When the recoil ejection of Mo from the surface of clean Mo(100) surface after addition of 5.1 F/nm² (outward normal kick of 7.082 eV, Mo site with 9 Mo-Mo and 1 Mo-F bonds to the surface, 1.48 Å down from the uppermost atom, 0.79 nm² surface cell at 0 K, one trajectory) is calculated with r2SCAN molecular dynamics, the local magnetic moment in the atomic spheres of the Mo at 15.25 fs is 1.60 μ_B, the local magnetic moment in the atomic spheres of the Mo at 32.52 fs is 3.31 μ_B, the local magnetic moment in the atomic spheres of the Mo at 51.16 fs is 3.91 μ_B, the local magnetic moment in the atomic spheres of the Mo at 74.04 fs is 4.23 μ_B, the local magnetic moment in the atomic spheres of the Mo at 103.46 fs is 4.39 μ_B and the local magnetic moment in the atomic spheres of the Mo at 136.15 fs is 4.47 μ_B.